- Co2RhGa4 in I4/mmm, tetragonal: r2SCAN meta-GGA shear modulus 72 GPa, Young's modulus 187 GPa
- PmUSn3 in P-1, triclinic: r2SCAN meta-GGA (remark: 4f moments left out; the magnetic order is undecided) net magnetic moment 0.66 μB/atom
- CrPoAt in P21/m, monoclinic: r2SCAN+rVV10 volume 32.3 Å³/atom
- GeNb2O7 in P1: r2SCAN+rVV10 volume 11.0 Å³/atom
- V4MnFe2 in P4/mmm, tetragonal: r2SCAN meta-GGA density 6.86 g/cm³, energy above competing phases 28 meV/atom, cohesive energy 4.57 eV/atom, states at Fermi level 0.64 per eV per atom
- Ag2IrWO6 in P-1, triclinic: r2SCAN meta-GGA (remark: the magnetic order is undecided) largest atomic moment 0.18 μB, magnetisation 0.02 T, size of the spin polarisation at Fermi level 30 %, lead of parallel spins over the best other order -2 meV per magnetic atom
- Li2Ag5F12 in P-1: HSE06 hybrid DFT theoretical band gap 2.77 eV
- Zn3RuO5 in Pnma, orthorhombic: r2SCAN meta-GGA formation energy -1.41 eV/atom
- Co6B in Pbcm: r2SCAN meta-GGA formation energy -0.01 eV/atom
- Ba2CuO2(BO3) in P21/m, monoclinic: r2SCAN meta-GGA theoretical least direct gap 0.56 eV
- YMgFe2 in R3m, rhombohedral: r2SCAN meta-GGA theoretical band gap 0.00 eV
- SiSe in Pnma, orthorhombic: optB86b-vdW volume 20.8 Å³/atom
- MnZrO3 in Pnma, orthorhombic: r2SCAN+U density 5.40 g/cm³, energy above competing phases 60 meV/atom
- CrTiN in P4/nmm, tetragonal, double counting: fixed, bands: pbesol, kelvin: 600: PBEsol+DMFT at 600 K with a fixed double counting, paramagnetic paramagnet's gap by DMFT 0.0 eV, mass enhancement by DMFT 1.34, electronic heat capacity coefficient γ by DMFT, per formula unit 7.9 mJ/(mol K²), paramagnet's largest lasting local moment along one axis by DMFT 0.35 μB, largest instantaneous local moment along one axis by DMFT 2.03 μB
- Zr2IrSn in Pnma, orthorhombic: r2SCAN meta-GGA formation energy -0.77 eV/atom
- CuMo2F8 in P2/m: r2SCAN+U theoretical band gap 0.82 eV
- Be4NiO3 in P-4m2, tetragonal: r2SCAN meta-GGA volume 7.4 Å³/atom
- Ba2Si(BF4)2F6 in R3, rhombohedral, (10-14) surface plane: r2SCAN meta-GGA surface energy 0.34 J/m2
- MnGa2Si3 in Pmm2, orthorhombic: r2SCAN meta-GGA formation energy -0.05 eV/atom
- CuNiFeS4 in Imma, orthorhombic: r2SCAN+rVV10 largest atomic moment 1.25 μB, magnetisation 0.10 T, size of the spin polarisation at Fermi level 77 %, lead of parallel spins over the best other order 26.9 meV per magnetic atom
- AgGaO2 in I-42d, tetragonal: r2SCAN meta-GGA net magnetic moment 0.00 μB/atom
- GeIr2O5 in P-1: r2SCAN meta-GGA volume 10.6 Å³/atom
- ScPdAuGa in F-43m, cubic: revTPSS bulk modulus 137 GPa
- Sr2LaSbO6 in P21/c, monoclinic: r2SCAN meta-GGA density 5.85 g/cm³, energy above competing phases -5 meV/atom, cohesive energy 5.56 eV/atom; vs measured: Sr2LaSbO6 (cubic, Fm-3m): density 5.91 g/cm³